First-principles data

Task: estimate the DFT-PBE result for COW (space group C2/m, No. 12).
Answer: volume 9.6 Å3/atom

Task: estimate the DFT (LDA) result for AlCNa₃Se (space group Ima2, No. 46).
Answer: effective mass of electrons 0.17 m₀

Task: estimate the WC result for HfMoN₂ (space group P6̄m2, No. 187).
Answer: volume 12.5 Å3/atom

Q: What does optB88-vdW give for scheelite-type INaO₄ ((001) biaxial strain, ε = -1.5%)?
A: The calculated minimum vertical band gap is 1.383 eV.

Task: estimate the DFT-PBEsol result for O₆SeW (space group P4cc, No. 103).
Answer: crystal density 5.946 g/cm^3, avg. NN distance rNN 1.733 Å, a-axis lattice constant 4.985 Å, length of lattice vector c 8.063 Å and average Se-site bond length (5 nearest neighbors) 1.748 Å

Q: What does SevenNet-l3i5 (machine-learned potential) give for BrCrLiP (space group P3m1, No. 156) ((0001) biaxial strain, ε = +1.5%)?
A: The volume is 19.2 Å3/atom.

Q: What does DFT-PBEsol give for ordered Ge₀.₅Si₀.₅O₂ (space group C2, No. 5) ((001) biaxial strain, ε = +0.8%)?
A: The longest Ge–neighbour distance in the first coordination sphere is 1.744 Å and the εzz (z normal to the (001) plane) is -0.099 %.

Task: estimate the DFT-PBE result for Fe₂LiNaO₄ (space group P2/m, No. 10).
Answer: formation energy per atom -1.46 eV/atom

Q: What does rev-vdW-DF2 give for CrO₃Sb (space group P4mm, No. 99)?
A: The volume is 11.7 Å3/atom.

Task: estimate the mBJ result for Ge2N2O (space group Cmc21) (+3% biaxial strain in the (001) plane) (remark: doubtful).
Answer: direction-averaged hole mass mh (harmonic mean) 2.683 m₀

Q: What does PBE+D3 give for ordered AlP₀.₂₅As₀.₇₅ (space group Pc, No. 7) (remark: doubtful: it includes the strain energy of another functional's geometry)?
A: The formation energy per atom is -0.52 eV/atom.

Q: What does DFT-PBE give for GeSi3C3Sn (space group Cm)?
A: The volume is 14.5 Å3/atom.

Q: What does DFT (LDA) give for BaAlSiH (space group P3m1) (-2.4% biaxial strain in the (0001) plane)?
A: The elastic strain energy is 11.55 meV/atom and the mean in-plane normal stress in the tension-positive convention is -3.955 GPa.

Q: What does DFT (r2SCAN) give for NbS₂Se₂W (space group P6̄m2, No. 187)?
A: The near-Fermi-level density of states (DOS, window half-width ≈ 0.2 eV) is 0.470 states/eV per atom.

Q: What does DFT-PBEsol give for CoCu₂ (space group I4/mmm, No. 139)?
A: The volume is 11.0 Å3/atom.

Task: estimate the DFT-PBE result for MgZnW2O8 (space group P2).
Answer: direction-averaged hole mass mh (harmonic mean) 2.414 m₀

Task: estimate the DFT-PBE result for N₂TaV (space group P4/mmm, No. 123) (at 10 gigapascals).
Answer: volume 9.7 Å3/atom

Q: What does PBE+U give for Cr₄K₂O₉ (space group P4₂/m, No. 84)?
A: The volume is 16.1 Å3/atom.

Task: estimate the DFT-PBE result for FeO₆Pb₂Ta (space group Fm3̄m, No. 225) (remark: not the ground state).
Answer: frequency of the lowest Γ-point optical mode (negative values denote imaginary frequencies) -128.1 cm⁻¹

Task: estimate the DFT-PBEsol result for Cd₂Mg₅O₇ (space group C2/m, No. 12) ((001) biaxial strain, ε = -3%).
Answer: calculated minimum vertical band gap 2.610 eV

Q: What does PBE+U give for Li₄Na₃O₆V (space group R3, No. 146)?
A: The a-axis lattice constant is 5.670 Å and the length of lattice vector c is 17.13 Å.

Q: What does PBE+U give for Na₂O₁₅V₆ (space group Cm, No. 8)?
A: The net magnetic moment μ is 0.09 μB per atom.

Q: What does vdW-DF-C09 give for Al₃Nb₂Ti₃ (space group P6₃/mcm, No. 193) ((101̄0) biaxial strain, ε = +1.5%)?
A: The near-Fermi-level density of states (DOS, window half-width ≈ 0.4 eV) is 0.876 states/eV per atom.

Q: What does DFT-PBE give for β1-NiZn?
A: The direction-averaged resistivity scaling figure of merit (ρ0λ) is 9.982 10⁻¹⁶ Ω m², the in-plane ρλ product is 13.45 10⁻¹⁶ Ω m², the out-of-plane (c-axis) ρλ product is 6.586 10⁻¹⁶ Ω m², the νH is 0.318, the longitudinal wave speed cL in a polycrystal is 5.184 km/s and the aggregate shear-wave velocity VS is 2.676 km/s.

Q: What does HSE06@PBE give for Al₂Br₃Cl₃Cs₂ (space group Fmm2, No. 42) (in the unit cell of Cs₂Tl₂Br₃Cl₃) (remark: doubtful: a control may not isolate what it is meant to, or may not be quite as described)?
A: The calculated minimum vertical band gap is 3.155 eV.

Q: What does rev-vdW-DF2 give for SnPbSTe (space group R3m) (at 1.5 GPa)?
A: The a-axis lattice constant is 4.314 Å, the length of lattice vector c is 21.02 Å, the crystal density is 7.140 g/cm^3, the avg. NN distance rNN is 2.979 Å and the relative volume change is -2.943 %.

Q: What does CHGNet 0.3.0 (machine-learned potential) give for GeH₂O₄Pb (space group I4̄2d, No. 122) (at 6 gigapascals)?
A: The volume is 11.2 Å3/atom.

Q: What does DFT-PBEsol give for Al₂GaN₄Sc (space group P4̄2m, No. 111)?
A: The volume is 11.6 Å3/atom.

Q: What does LAK give for Ga₂LiPd (space group Fm3̄m, No. 225)?
A: The near-Fermi-level density of states (DOS, window half-width ≈ 0.2 eV) is 0.217 states/eV per atom and the Fermi velocity averaged over the Fermi surface is 11.13 10⁵ m/s.

Q: What does DFT-PBE give for HfO₈Si₂Sn (space group I4̄m2, No. 119)?
A: The elastic stiffness coefficient c13 is 138.3 GPa, the elastic stiffness coefficient c33 is 436.1 GPa and the elastic stiffness coefficient c44 is 92.13 GPa.

Q: What does WC give for Pb2HfTiO6 (space group P4mm) (remark: doubtful: it includes the strain energy of another functional's geometry)?
A: The energy relative to the Imm2 phase is -7.25 meV/atom.

Task: estimate the DFT-PBEsol result for N₂NbV (space group Imm2, No. 44).
Answer: a-axis lattice constant 2.844 Å, b 5.488 Å, length of lattice vector c 4.902 Å, crystal density 7.459 g/cm^3 and avg. NN distance rNN 2.115 Å